Formula & Symmetry & Method & Volume [Å³ per atom] \\
\hline
HfAlScMgO$_6$ & R3 & r²SCAN+rVV10 & 10.6 \\